Computed values

| Compound | System | Theory | Remark | Result |
|---|---|---|---|---|
| interstitial C near the interface of SiO2 on the polar faces of 4H-SiC | 4.5 Å into the amorphous SiO2 from interface 2, the C face, (000-1), of 4H-SiC against SiO2, bonded to 1 O + 1 Si at charge +2, bonded to 1 O + 2 Si at charge -2 | TASK | one site in one model; one charge is only metastable; includes a wider rearrangement of the stack; its rebonding leaves an atom further out short of a bond; involves a charge that breaks a bond of the interface's own; not converged with the cell's size; the same calculation in HSE06 missed its lab check | thermodynamic transition level ε(-1/-2) relative to the 4H-SiC valence band maximum 3.37 eV |
| interstitially incorporated C close to where the Al₂O₃ film meets the 4H-SiC(0001) substrate | 2.8 Å into the amorphous Al2O3 from interface 1, the Si face, (0001), of 4H-SiC against Al2O3, bonded to 1 Al + 2 O at charge +2, bonded to 2 Al + 1 H + 1 O at charge -2 | TASK | one site in one model; its rebonding leaves an atom further out short of a bond; the defect moves or rebonds away from this site; the same calculation in HSE06 missed its lab check | thermodynamic transition level ε(0/-1) relative to the 4H-SiC valence band maximum 1.55 eV; thermodynamic transition level ε(-1/-2) relative to the 4H-SiC valence band maximum 2.41 eV |